Calculated properties

When InGaSeTe [P3m1] is calculated with MACE-MPA-0 (machine-learned potential) (remark: doubtful: it includes the strain energy of another functional's geometry), the formation energy is -0.43 eV per atom.